Within PBEsol, Hf3Ga3Al2 (Pmmm) is found to have an elastic-constant Debye temperature TD of 345.3 K.
Al4Se3S2 (C2/m) was studied in LDA (remark: doubtful: it includes the strain energy of another functional's geometry), where its enthalpy of formation equals -0.81 eV atom⁻¹.